Computed values

hydroxylated α-cristobalite SiO2(101) with 4.9 single silanols per nm², etch step (*O)2SiF2 + HCl(g) → (*O)SiClF2 + *OH (HCl breaking the Si-O back bond; once the site has reacted with 1 HF), 1.63 nm² cell by ωB97M-V//r²SCAN+rVV10 (remark: not checked against measurements) → adsorption energy before reaction (negative if bound) -0.44 eV, reaction energy (from the separated reactants to the product) 0.22 eV, reaction energy (from the separated reactants to the product, at the best site found) 0.08 eV
Cl/Si(001)-(2×1) with rebonded SB-type steps, reaction SiH4(g) + Cl* → SiH3* + HCl(g) (exchange with a surface group; the two bonds swap partners) at a surface Si atom that is rebonded to a step, 4.73 nm² cell by RPBE//r²SCAN+rVV10 (remark: not checked against measurements) → adsorption energy before reaction (negative if bound) 0.25 eV, reaction energy (from the separated reactants to the separated products) 0.66 eV, reaction energy (from the separated reactants to the adsorbed products, before desorption) 1.32 eV, desorption energy of the gaseous product -0.66 eV
Si0.5Ge0.5(100)-(2×1):F (one F per dimer atom), etch step (*GeF)(*Si)2SiF + HF(g) → (*GeF)(*Si)SiF2 + *SiH (HF breaking the Si-Si back bond), at the Si that starts bonded to F at 1.60, Si at 2.35, Si at 2.36 and Ge at 2.47 Å, whose 2.36 Å bond breaks, 1.22 nm² cell by HSE06-D3(BJ)//r²SCAN+rVV10 with a ωB97M-V cluster correction (remark: not checked against measurements; one random arrangement of the alloy) → adsorption energy before reaction (negative if bound) -0.51 eV, reaction energy (from the separated reactants to the product) -0.92 eV
otherwise H-passivated Ge(001)-2×1 surface, reaction AsH3(g) → AsH2* + H* (dissociative adsorption) at the two atoms of one dimer (bare Ge and bare Ge), 2.56 nm² cell by r²SCAN+rVV10 (remark: not checked against measurements) → adsorption energy before reaction (negative if bound) -0.74 eV, reaction energy (from the separated reactants to the product) -1.92 eV